DFT results

Within r²SCAN+rVV10, WMo3Te4S4 (P-6m2) (300 K) is found to have a median group speed of heat-carrying modes in the direction of best heat conduction of 2.3 km/s and a median lifetime of heat-carrying phonons along the direction of highest thermal conductivity of 45 ps.

Within r²SCAN, Li3FeN2 (Ibam) is found to have a minimum Fe–N interatomic distance of 1.95 Å and a minimum Li–N interatomic distance of 2.09 Å.

Electron carriers in WO3 (Pnma) was studied in r²SCAN + SOC (remark: The undoped crystal's own electrons and holes change the coefficient by 10 μV/K or more up to 10¹⁸ per cm³ at 900 K, and the second set's often at heavier doping and lower temperature too. Those values hang on the gap, and on giving electrons and holes the same relaxation time. r2SCAN usually makes a gap too narrow. HSE06 gives these bands a gap of 1.95 eV), where its Seebeck coefficient α for a doping density of 1e+18/cm³ at 900 K equals -673 uV/K, its Seebeck coefficient α for a doping density of 1e+19/cm³ at 900 K equals -498 uV/K, its Seebeck coefficient α for a doping density of 1e+20/cm³ at 900 K equals -305 uV/K and its Seebeck coefficient α for a doping density of 1e+21/cm³ at 900 K equals -119 uV/K.

Al2V2O7 (C2/c) (300 K) was studied in r²SCAN+U, where its cubic anharmonic force as a percentage of the harmonic force at classical thermal displacements equals 14, its four-phonon share of heat-carrying phonon scattering in per cent equals 10 and its tunnelling contribution as a percentage of thermal conductivity equals 19.